First-principles data

trigonal Ba6Ca2ZnSe3O18 (space group P-3m1) by DFT-HSE06 -> net magnetic moment μ 0.0 Bohr magnetons per atom
orthorhombic BaCaSiO4 (space group P2_12_12_1) by DFT-r2SCAN -> net magnetic moment μ 0.0 Bohr magnetons per atom
rhombohedral CsSbF6 (space group R-3) by DFT-r2SCAN -> net magnetic moment μ 0.0 Bohr magnetons per atom
rhombohedral Sb7P (space group R3m) by r2SCAN+D4 -> net magnetic moment μ 0.0 Bohr magnetons per atom
monoclinic Cs2W2O7 (space group P2_1/c) by r2SCAN+U+rVV10 -> net magnetic moment μ 0.0 Bohr magnetons per atom
orthorhombic LiSiB6 (space group Cmce) by r2SCAN+rVV10 -> net magnetic moment μ 0.0 Bohr magnetons per atom
rhombohedral Zn15Hf16SnO48 (space group R3) by DFT-HSE06 -> net magnetic moment μ 0.0 Bohr magnetons per atom
rhombohedral Ca6Ni16Si7 (space group R3m) by DFT-r2SCAN -> net magnetic moment μ 0.0 Bohr magnetons per atom
monoclinic CuAlF4 (space group P2_1/c) by DFT-r2SCAN -> net magnetic moment μ 0.0 Bohr magnetons per atom
CsRbAuTl2In4 (space group P4/nmm) by r2SCAN+rVV10 -> net magnetic moment μ 0.0 Bohr magnetons per atom
monoclinic Zn2P2O7 (space group C2/c) by DFT-HSE06 -> net magnetic moment μ 0.0 Bohr magnetons per atom
CaPbTe2 (space group I41/amd) by r2SCAN+rVV10 -> net magnetic moment μ 0.0 Bohr magnetons per atom
Rh4GeAs3 (space group Pm) by DFT-r2SCAN -> net magnetic moment μ 0.0 Bohr magnetons per atom
orthorhombic NaBC7 (space group Pmm2) by DFT-r2SCAN -> net magnetic moment μ 0.0 Bohr magnetons per atom
BaCu2S2 (space group Pnma) by DFT-r2SCAN -> net magnetic moment μ 0.0 Bohr magnetons per atom
orthorhombic Nb3B4 (space group Immm) by DFT-r2SCAN -> net magnetic moment μ 0.0 Bohr magnetons per atom
cubic NiO2 (space group Fd-3m) by r2SCAN+U -> net magnetic moment μ 0.0 Bohr magnetons per atom
orthorhombic Y2Bi2O7 (space group C222_1) by DFT-r2SCAN -> net magnetic moment μ 0.0 Bohr magnetons per atom
rhombohedral La4Ga6BrF (space group R3m) by r2SCAN+rVV10 -> net magnetic moment μ 0.0 Bohr magnetons per atom
tetragonal SrLa2O4 (space group I-42d) by DFT-r2SCAN -> net magnetic moment μ 0.0 Bohr magnetons per atom
tetragonal CsZr6Te2 (space group I4/mmm) by DFT-PBEsol -> net magnetic moment μ 0.0 Bohr magnetons per atom
tetragonal Y5Th2Ir6 (space group I4/mmm) by DFT-r2SCAN (remark: the magnetic order is undecided) -> net magnetic moment μ 0.0 Bohr magnetons per atom
Cu16In8Al8SnS31 (space group P1) by r2SCANh -> net magnetic moment μ 0.0 Bohr magnetons per atom
KNO3 (space group Pmmn) by r2SCAN+rVV10 -> net magnetic moment μ 0.0 Bohr magnetons per atom
SrLu2Hf4S12 (space group P-31m) by DFT-r2SCAN -> net magnetic moment μ 0.0 Bohr magnetons per atom
rhombohedral AlS (space group R3m) by rev-vdW-DF2 -> net magnetic moment μ 0.0 Bohr magnetons per atom
monoclinic CsRbHf4Zr4N10 (space group P2/m) by DFT-r2SCAN -> net magnetic moment μ 0.0 Bohr magnetons per atom
Sc3B5Sb (space group Cmcm) by DFT-r2SCAN -> net magnetic moment μ 0.0 Bohr magnetons per atom
trigonal NpS2 (space group P-3m1) by r2SCAN+rVV10 -> net magnetic moment μ 0.0 Bohr magnetons per atom
hexagonal Ge6N7 (space group P6/m) by DFT-r2SCAN -> net magnetic moment μ 0.0 Bohr magnetons per atom
tetragonal Pd29Se4 (space group P4mm) by DFT (LDA) -> net magnetic moment μ 0.0 Bohr magnetons per atom
trigonal In3Se3S (space group P-3m1) by r2SCAN+rVV10 -> net magnetic moment μ 0.0 Bohr magnetons per atom